Q: What does r2SCAN with independent particles and G0W0's gap, at long wavelengths give for ceria (CeO2) [Fm-3m] (at the r²SCAN equilibrium geometry)?
A: The n is 2.44 and the birefringence is 0.000.
Measurements on it find a refractive index of 2.18 (at 550 nm).

Q: What does r2SCAN with independent particles and G0W0's gap, at 589 nm give for chalcopyrite CuGaS2 [I-42d] (on the r2SCAN structure)?
A: The n is 2.81 and the birefringence is 0.0153.
Measurements on it find a refractive index of 2.67 (chalcopyrite) and a size of the birefringence of 0.0057 (ne < no).